We ran HSE on BaCaSn [Pnma] and found that its calculated min. direct gap is 0.69 eV.
When Te1 Zn1 Zr1 [#164] is calculated with r²SCAN+rVV10, the D_calc is 6.38 g/cm^3, the crystal binding energy relative to isolated atoms is 4.01 eV/atom and the DOS(E_F) is 0.56 per eV per atom.
In the lab, Pm2O3 (C2/m) shows a density of 7.48 g/cm³ (B-form (monoclinic)). When Pm2O3 [C2/m] is calculated with r²SCAN, the D_calc is 7.34 g/cm^3 and the decomposition energy (negative if stable) is 11 meV/atom.
When GePN3 [Pna21] is calculated with r²SCAN+rVV10, the average volume per atom is 12 Å³/atom.
We ran a fit to the RPA's screening (on r²SCAN's bands) on As1 Na1 S2 [#14] and found that its reciprocal screening length is 1.17 Å⁻¹.
When Ba2 Ce1 O6 Sn1 [#12] is calculated with r²SCAN, the average volume per atom is 16 Å³/atom.
We ran r²SCAN on Co2 La1 Mg1 Ni2 [#44] and found that its site magnetic moment (max.) is 1.60 Bohr magnetons, its magnetic polarization J is 0.41 T, its unsigned degree of spin polarisation at E_F is 15 % and its ferromagnetic stabilization energy relative to the lowest competing magnetic order is 10 meV per magnetic atom.
We ran r²SCAN on Ag2 Pb1 S2 [#164] and found that its net spin moment is 0.0 μB per atom.
We ran r²SCAN+rVV10 on Ca1 N2 Th1 [#141] and found that its formation enthalpy is -1.7 eV/atom.
We ran DD-RSH-CAM with spin-orbit coupling on Ba2 P2 Zn1 [#72] and found that its calculated VBM–CBM gap is 1.3 eV.
We ran r²SCAN on K3 O12 W4 [#123] and found that its D_calc is 7.35 g/cm^3, its crystal binding energy relative to isolated atoms is 5.95 eV/atom and its DOS(E_F) is 0.18 per eV per atom.
We ran r²SCAN+rVV10 on Al2 Br2 Mg1 Te2 [#156] and found that its net spin moment is 0.0 μB per atom.
We ran r²SCAN+rVV10 on I6 Tc1 Tl2 [#225] and found that its net spin moment is 0.0 μB per atom.
We ran r²SCAN on I15 La5 S8 [#1] and found that its net spin moment is 0.0 μB per atom.
When Cu3 Mg5 O8 [#49] is calculated with r²SCAN, the formation enthalpy is -2.1 eV/atom.
When Ni1 P2 Sc2 [#194] is calculated with r²SCAN, the average volume per atom is 16 Å³/atom.